Formula & Space group & Theory & Result \\
\hline
NH4NO3 phase II & - & r2SCAN+rVV10 & hydrogen electric field gradient (V_zz) 2.92 ×10²¹ V/m²; asymmetry parameter of the electric field gradient at H 0.02; magnitude of the H quadrupole coupling constant 0.202 MHz; highest-frequency H NQR line 0.152 MHz \\
CrB6H16 & P-1 & r2SCAN+rVV10 & chromium electric field gradient (V_zz) -2.67 ×10²¹ V/m²; asymmetry parameter of the electric field gradient at Cr 0.99; magnitude of the Cr quadrupole coupling constant 9.68 MHz; highest-frequency Cr NQR line 5.58 MHz \\